Compound, Space group, Case, Method, Remark, Result
KBa3Zn3Al2Si18, P23, (111) surface, r²SCAN, -, surface energy 0.82 J/m^2
Co2Ge3TaO12, Cmm2, -, r²SCAN+U, -, volume per atom 9.6 Å³/atom
La4SnO4Cl2, I4/mmm, -, "r²SCAN+rVV10, with faces that a learned potential relaxed and DFT didn't", -, formation energy of a 5 nm nanoparticle from MLIP-relaxed slabs (no DFT relaxation) -3.092 eV per atom
BeMnHfO4, Pnma, -, r²SCAN+U, -, shear modulus G 70 GPa; elastic modulus (E) 180 GPa
Cd2PI, I-42d, -, HSE, -, theoretical E_g 1.99 eV
Sc3Mo4N8, P63/mmc, "neutral N vacancy, N-rich", r²SCAN, -, ΔE_f 1.50 eV
LuTe3, P21, (001) surface, r²SCAN+D4, -, surface energy 0.11 J/m^2
Pb17PtZr6Ti12O54, Pm, -, r²SCAN, -, volume per atom 13.7 Å³/atom
Co2Pt9, I4/mmm, -, r²SCAN, -, bulk modulus B 253 GPa
AlCrO3, R32, -, r²SCAN, -, volume per atom 9.1 Å³/atom
Os3Ge3As4, Im-3m, (211) surface, "the study of a molecule's splitting in DFT (r²SCAN, on a path from the gas that only a learned potential relaxed)", on (211), r2SCAN E_act for surface dissociation of H2 (gas-phase initial state) 0 eV
Cs3AlO3, C2/m, (001) surface, r²SCAN, perhaps lowered by a distortion, surface energy 0.31 J/m^2
BaLaAlHfO6, F-43m, (100) surface, r²SCAN, may be polar, surface energy 1.38 J/m^2
YNbRu2, Fm-3m, (311) surface, r²SCAN, -, workfunction 3.26 eV
Cu2MgTiO4, P2/c, -, r²SCAN, -, formation enthalpy -2.20 eV per atom
MgBe3O4, Pmn21, -, "a learned potential, on a structure that the potential relaxed and DFT didn't", -, "mean atomic volume of the structure optimised with a machine-learned potential and not with DFT 7.75 Å³/atom; formation energy from a machine-learning potential on its own relaxed structure without DFT relaxation -3.031 eV per atom; machine-learned force field energy above the hull of competing phases (MLFF-optimised geometry, not optimised by DFT) 110 meV atom⁻¹"